orthorhombic yttrium scandium selenide YScSe₃ (space group Pnma) by r2SCAN -> total magnetic moment per atom 0.0 μ_B/atom
tetragonal CsBa₂GeO₄F (space group I4/mcm) by r2SCAN -> total magnetic moment per atom 0.0 μ_B/atom
RbNaMo2O4 (space group R-3m) by r2SCAN+U -> total magnetic moment per atom 0.0 μ_B/atom
cubic ordered InAs₀.₁₂₅P₀.₈₇₅ (space group F4̄3m) by r2SCAN+rVV10 -> total magnetic moment per atom 0.0 μ_B/atom
NaLi3CaC18As (space group P3m1) by r2SCAN -> total magnetic moment per atom 0.0 μ_B/atom
triclinic nickel manganese oxide Ni₃MnO₆ (space group P1̄) by r2SCANh -> total magnetic moment per atom 0.1 μ_B/atom
trigonal iron aluminum titanium nitride FeAl₂TiN₄ (space group P3m1) by r2SCAN (remark: the magnetic order is undecided) -> total magnetic moment per atom 0.0 μ_B/atom
monoclinic BiSb₂As (space group Cm) by r2SCAN+rVV10 -> total magnetic moment per atom 0.0 μ_B/atom
monoclinic calcium iron palladium hydride Ca₂FePdH₆ (space group C2/m) by r2SCAN -> total magnetic moment per atom 0.0 μ_B/atom
tetragonal titanium cobalt tin telluride Ti₂Co₂SnTe (space group I4̄2d) by r2SCAN+rVV10 -> total magnetic moment per atom 0.0 μ_B/atom
Ta8MoGa2Sn (space group P-3m1) by r2SCAN -> total magnetic moment per atom 0.0 μ_B/atom
CuZn2AlTe4 (space group I-4) by r2SCAN -> total magnetic moment per atom 0.0 μ_B/atom